Ba2HgO3 (C2/c) by MACE-MPA-0 (machine-learned potential) → bulk modulus B0 54 GPa
MgSnH3 (Cmcm), at 2 GPa by PBEsol → average volume per atom 11 A^3/atom
ordered Ta0.5Nb0.5P (Imm2), biaxially strained by +1.5% in the (001) plane by r2SCAN → strain energy per atom 8.718 meV/atom, mean in-plane normal stress in the tension-positive convention 5.751 GPa
NbWSi4 (C2/m) by LDA → ρ 7.869 g/cm^3, average nearest-neighbor distance 2.618 angstrom, unit-cell parameter a 8.566 angstrom, b-axis lattice constant 3.213 angstrom, unit-cell edge length c 6.433 angstrom, β angle of the conventional unit cell 111.9 °
InSb (indium monoantimonide) (Pmmn) by PBE+D3(BJ) → average DOS within approximately ±0.2 eV of the Fermi level 0.423 states/eV per atom, avg. Fermi velocity vF 10.23 10⁵ m/s
Sn2ZnGeO4 (Cm), at a pressure of 4 GPa by SCAN → me* 1.53 m_0
VSe (Cmcm), +1% biaxial strain in the (001) plane by PBEsol → unit-cell parameter a 3.816 angstrom, b-axis lattice constant 6.012 angstrom, unit-cell edge length c 5.871 angstrom, ρ 6.406 g/cm^3, average nearest-neighbor distance 2.555 angstrom, shortest Se–X distance (X in the first shell) 2.555 angstrom
Sn2Ag3Ni3 (Pmm2) by PET-OMat-S (machine-learned potential) → softest optical mode frequency at q = 0 (negative if unstable) 42.34 cm-1
PbCsI2Br (Pmmm), input structure in space group P21/m by revPBE (remark: doubtful: it includes the strain energy of another functional's geometry) → E − E(Pmmm) -0.07 meV/atom
Al4TeSe2S (P3m1) by PBE+D3(BJ) → elastic constant C13 9.98 GPa, elastic constant C33 34.84 GPa, elastic constant C44 9.00 GPa, Poisson's ratio (Hill) 0.247
KSbO3 (R-3) by PET-OMAD-S (machine-learned potential) → elastic constant C44 22.10 GPa, Poisson's ratio (Hill) 0.295, speed of sound (longitudinal, polycrystalline) 4.971 km s⁻¹, isotropic aggregate VS 2.681 km s⁻¹, elastic Debye temperature θD 357.6 K
AuMn2 (Cmcm) by WC → net spin moment 0.0 μ_B/atom
TaYP2Cl2 (P-6m2) by LDA (VWN) (remark: doubtful) → average DOS within approximately ±0.2 eV of the Fermi level 0.689 states/eV per atom
InGaS2 (P63mc) by r2SCAN+D3(BJ) → unit-cell parameter a 3.712 angstrom, unit-cell edge length c 15.97 angstrom, ρ 4.332 g/cm^3, average nearest-neighbor distance 2.427 angstrom, shortest S–X distance (X in the first shell) 2.368 angstrom, longest S bond length in the first coordination shell 2.487 angstrom
SnGeS4, sheet, on the lattice of SnGeSe4 by HSE06 → calculated bandgap energy 1.8 eV
Zn2CdS2Se (P3m1) by SevenNet-0 (machine-learned potential) → average volume per atom 23 A^3/atom
MgZnSn2O6 (R3) by rigid-ion Morse (force field) → elastic constant C44 47.18 GPa
CdPb3Te4 (Imma), biaxially strained by -2.4% in the (100) plane by PBEsol → calculated bandgap energy 0.0 eV
AgTa2 (Cmmm) by r2SCAN → heat of formation 0.3 eV/atom
HfAl2PbO6 (P4/mmm) by RPBE (remark: doubtful) → hole effective mass (harmonic mean over directions) 2.364 m_0
ZrSi5N8 (I-4), (001) in-plane biaxial strain of +1.5%, no out-of-plane cell relaxation by GFN1-xTB (tight binding) → calculated bandgap energy 1.8 eV
Y2InScO6 (R3) by PBEsol → unit-cell parameter a 5.586 angstrom, unit-cell edge length c 14.54 angstrom, ρ 5.499 g/cm^3, average nearest-neighbor distance 2.123 angstrom, shortest In–X distance (X in the first shell) 2.133 angstrom, longest In bond length in the first coordination shell 2.263 angstrom
TaNbC2 (P-6m2) by AM05 → DOS at the Fermi level 0.797 states/eV per atom, avg. Fermi velocity vF 3.738 10⁵ m/s
MoW3S2Se6 (P3m1), biaxially strained by +1.6% in the (0001) plane by LDA → calculated Eg^dir 0.570 eV
SnGeSiS6 (Cc), -3% biaxial strain in the (001) plane by r2SCAN → longest Sn bond length in the first coordination shell 2.445 angstrom, lattice strain Δd/d0 of the (001) planes 2.719 %
T′-PdLa2O4 (I4/mmm), at a pressure of 2 GPa by PBE → unit-cell parameter a 4.083 angstrom, unit-cell edge length c 12.54 angstrom, ρ 7.120 g/cm^3, average nearest-neighbor distance 2.240 angstrom; vs experimental value: PdLa2O4 (I4/mmm) at ambient pressure: a = 4.055, c = 12.62 Å (powder), density 7.177 g/cm³ (powder, X-ray)
Nb5Te4 (I4/m) by PET-OMat-S (machine-learned potential) → heat of formation -0.4 eV/atom
fcc cobalt metal by SevenNet-0 (machine-learned potential) → speed of sound (longitudinal, polycrystalline) 4.698 km s⁻¹, isotropic aggregate VS 2.510 km s⁻¹, elastic Debye temperature θD 376.2 K; vs experimental value: Debye temperature 410 K (cubic); Co (P63/mmc): longitudinal speed of sound 5.732 km/s, transverse speed of sound 3.1 km/s (293 K)
NiKPS4 (P4_2/mnm) by PBE (remark: doubtful) → hole effective mass (harmonic mean over directions) 4.488 m_0
ZnSiN2 (zinc silicon nitride) (R3m) by PBEsol (remark: without LO-TO splitting) → maximum zone-center phonon frequency (no LO-TO splitting) 999 cm-1
PdS2 (palladium disulfide) (Pbca), -3% strain along [001], no Poisson relaxation by PBE+D3(BJ) → longest S bond length in the first coordination shell 2.347 angstrom
B5N2P3 (Imm2) by PBE → longest B bond length in the first coordination shell 1.945 angstrom